DFT results

| Crystal | Space group | Method | Result |
|---|---|---|---|
| TiGe53 | F-43m | HSE06 | computed energy band gap 0.89 eV |
| ordered In0.5Al0.5N(120) | Pmc21 | r2SCAN | surface energy σ 1.81 J m-2 |